Computed values

SiO2 on strained Si0.75Ge0.25(001) lattice-matched in plane to Si, Si atom (bonded to 1 O at 1.68 Å, 2 Si at 2.34 to 2.46 Å and 1 Ge at 2.44 Å; 1.4 Å from the defect's centre; 0.9 Å into the amorphous SiO2 from the interface) at an O vacancy (charge 0; 1.8 Å into the amorphous SiO2 from the interface) in a stack by DFT-HSE06 (remark: one small model of the interface; the alloy is an ordered stand-in) -> q_IAO(Si) in the ground state 0.46 e
Si3N4/Si(001), Si atom (bonded to 3 Si at 2.37 to 2.43 Å; 3.6 Å from the defect's centre; 9.3 Å into the Si from the other interface) at a Si vacancy (charge -2; 9.3 Å into the Si from the interface) in a stack by DFT-HSE06 (remark: one small model of the interface) -> q_IAO(Si) in the ground state -0.17 e
Al0.25Ga0.75N/Si3N4 heterostructure formed on the polar surfaces of Al0.25Ga0.75N, Si atom (bonded to 3 N at 1.77 to 1.86 Å; 0.0 Å from the defect's centre; 5.2 Å into the amorphous Si3N4 from the interface at the N face (000-1) of Al0.25Ga0.75N) at a Si dangling bond (backed by three N) (charge -1; 5.2 Å into the amorphous Si3N4 from the interface at the N face (000-1) of Al0.25Ga0.75N) in a stack by DFT-HSE06 (remark: one small model of the interface) -> q_IAO(Si) in the ground state 0.68 e
all-amorphous Al2O3-on-SiO2 stack, Si atom (bonded to 4 O at 1.58 to 1.81 Å; 2.4 Å from the defect's centre; 4.5 Å into the amorphous SiO2 from the interface) at an O vacancy (charge +2; 2.9 Å into the amorphous SiO2 from the interface) in a stack by DFT-HSE06 (remark: one small model of the interface) -> q_IAO(Si) in the ground state 1.85 e
SiO2/Si(001) under 1.5% biaxial compressive strain, Si atom (bonded to 3 O at 1.63 Å; 0.0 Å from the defect's centre; 3.3 Å into the amorphous SiO2 from the interface) at a Si dangling bond (backed by three O) (charge 0; spin moment 1 μB; 3.3 Å into the amorphous SiO2 from the interface) in a stack by DFT-HSE06 (remark: one small model of the interface) -> q_IAO(Si) in the ground state 1.40 e
interface model of monoclinic HfO2(001) on a-SiO2, Si atom (bonded to 3 O at 1.56 Å; 2.3 Å from the defect's centre; 6.0 Å into the amorphous SiO2 from the interface) at an O vacancy (charge +2; 4.9 Å into the amorphous SiO2 from the interface) in a stack by DFT-HSE06 (remark: one small model of the interface) -> q_IAO(Si) in the ground state 1.92 e
HfO2/SiO2 on Si(001), Si atom (bonded to 1 O at 1.61 Å and 2 Si at 2.29 Å; 0.0 Å from the defect's centre; 1.0 Å into the Si from the Si/SiO2 interface at the channel's upper face) at a Si dangling bond (backed by two Si and one O) (charge +1; 1.0 Å into the Si from the Si/SiO2 interface at the channel's upper face) in a stack by DFT-HSE06 (remark: one small model of the interface) -> q_IAO(Si) in the ground state 0.85 e
GaN/Si3N4 heterostructure formed on the polar surfaces of GaN, Si atom (bonded to 3 N at 1.70 to 1.75 Å; 0.0 Å from the defect's centre; 5.1 Å into the amorphous Si3N4 from the interface at the N face (000-1) of GaN) at a Si dangling bond (backed by three N) (charge 0; spin moment 1 μB; 5.1 Å into the amorphous Si3N4 from the interface at the N face (000-1) of GaN) in a stack by DFT-HSE06 (remark: one small model of the interface) -> q_IAO(Si) in the ground state 1.09 e